Simulation summary

Calculations on In2Ga2N3As [No. 156] with PBEsol yield a mean atomic volume of 16.0 Å3/atom. With SG4, we obtain for Nb2Ru5Ir [No. 47] a DOS within ~0.2 eV of E_F of 1.060 states/eV per atom.